Calculated properties

Task: estimate the DFT (r2SCAN) result for orthorhombic intermetallic Ag3Bi (No. 59).
Answer: ρ_calc 10.71 g/cm^3, average nearest-neighbor distance ⟨d_NN⟩ 2.931 angstrom, lattice parameter a 4.783 angstrom, cell parameter along the b axis 6.045 angstrom, length of lattice vector c 5.711 angstrom and average nearest-neighbor distance around Bi (CN = 12) 3.134 angstrom

Task: estimate the DFT (r2SCAN) result for WVZrSnS8 (P-1).
Answer: atomic volume 21.7 Å³ per atom

Q: What does r2SCAN+rVV10 give for Sn2PtS3Se3 (Cm)?
A: The direction-averaged hole mass m_h (harmonic mean) is 0.647 m₀.

Task: estimate the hybrid DFT (HSE06) result for monoclinic scandium lanthanum bismuth oxide Sc2LaBiO6 (No. 9) (remark: doubtful: it includes the strain energy of another functional's geometry).
Answer: E_mix (ref. ScBiO3 and ScLaO3, both Cc) 10.96 meV per atom

Q: What does DFT (r2SCAN) give for HfTiGeSi3 (C2)?
A: The electronic density of states near the Fermi level (within about 0.4 eV) is 0.321 states/eV per atom.

Task: estimate the DFT (r2SCAN) result for orthorhombic ordered Mg0.2Zn0.8Se0.8Te0.2 (No. 44).
Answer: calculated bandgap energy 1.63 eV

Q: What does DFT (r2SCAN) give for BaAu2SnSe4 (I222) (remark: without LO-TO splitting)?
A: The highest optical phonon frequency at Γ is 231 cm-1.

Task: estimate the r2SCAN+D3(BJ) result for ScInN2 (P4/nmm) (remark: doubtful).
Answer: total (electronic + ionic) dielectric constant 39.8